Simulation summary

Within ωB97X-D3(BJ), gaseous WCl5(OiPr)⁻ (doublet, anion of: pentachloro(isopropoxo)tungsten) is found to have a largest Cl-W-O angle of 171 degrees.